First-principles data

Q: What does r²SCAN+rVV10 give for the reaction O-H* + Si2Cl6 → O-Si(SiCl3)Cl2* + HCl (first ligand exchange; SiCl3 = trichlorosilyl) on a-InGaZnO<sub>4</sub> with 6.9 OH/nm² (1.16 nm² supercell) (remark: not checked against measurements; one patch of a glass that a learned potential made)?
A: The reaction energy (from the separated reactants to the separated products) is -0.84 eV, the reaction energy (from the separated reactants to the separated products, at the best site found) is -1.08 eV, the reaction energy (from the separated reactants to the adsorbed products, before desorption) is -1.30 eV and the desorption energy of the gaseous product is 0.46 eV.

Task: estimate the r²SCAN+rVV10 with HSE06 band edges result for the B<sub>Hf</sub> defect in CdI2-type HfS<sub>2</sub> (remark: this method missed its lab check).
Answer: transition level above valence band (+1/-1) 0.45 eV and transition level below conduction band (+1/-1) 1.41 eV

Q: What does ωB97M-V//r²SCAN+rVV10 with a CCSD(T) cluster correction give for the reaction Ge2H6(g) + H* → GeH3* + GeH4(g) (exchange with a surface group; the molecule's Ge atom gives one of its own H atoms to the leaving group, and takes the surface's) at a surface Si atom at a step's edge on H-covered Si(001)-2×1 with unrebonded SB steps (4.73 nm² supercell) (remark: not checked against measurements)?
A: The adsorption energy before reaction (negative if bound) is -0.43 eV, the reaction energy (from the separated reactants to the separated products) is -0.05 eV, the reaction energy (from the separated reactants to the adsorbed products, before desorption) is -0.32 eV and the desorption energy of the gaseous product is 0.27 eV.

Q: What does TASK give for Al<sub>2</sub>O<sub>3</sub> on (001)-oriented silicon (interface 2, the lower (001) face of Si against Al2O3) (remark: one small model of the interface; the same calculation in HSE06 missed its lab check)?
A: The valence band offset (VBM of Si less that of amorphous Al2O3) is 3.11 eV and the conduction band offset (CBM of amorphous Al2O3 less that of Si) is 2.00 eV.

Q: What does HISS give for hydrogen interstitial (H_i) in a-In-Ga-Zn-O with In:Ga:Zn = 1:3:2 (remark: a learned potential made the glass; not checked against measurements)?
A: The standard deviation over sites of the lowest single-hop barrier (charge +1, the proton moves to another O) is 0.26 eV.

Q: What does r²SCAN with HSE06 band edges give for the Ta<sub>Ga</sub> defect in alpha-Ga<sub>2</sub>O<sub>3</sub> (atoms exchanged with reservoirs of the pure elements) (remark: not checked against measurements)?
A: The formation energy with Fermi level in mid gap is -3.78 eV and the most stable charge with Fermi level in mid gap is 2 e.

Q: What does r²SCAN+rVV10 with HSE06 band edges give for the Zr<sub>B</sub> defect in h-BN [P6<sub>3</sub>/mmc] (remark: such peaks were too low in GaN; this method missed its lab check on levels)?
A: The emission peak if radiative (hole capture at charge 0) is 3.19 eV.

Task: estimate the HSE06-D3(BJ)//r²SCAN+rVV10 with a CCSD(T) cluster correction result for the etch step (*O)SiF3 + HF(g) → *OH + SiF4(g) (HF breaking the last Si-O back bond; once the site has reacted with 1 HF) on amorphous SiO2 with 4.1 F per nm² (at the Si that starts bonded to F at 1.56, F at 1.57, F at 1.57 and O at 1.61 Å, whose 1.61 Å bond breaks, 1.45 nm² cell) (remark: r2SCAN+rVV10 missed its lab check on barriers; one patch of a glass that a learned potential made; one site of one small amorphous model; the surface is metastable, as it has a lower form).
Answer: activation barrier (from the adsorbed state) 1.23 eV, transition-state energy (relative to the separated reactants) 1.03 eV and reverse barrier (from the adsorbed products) 1.45 eV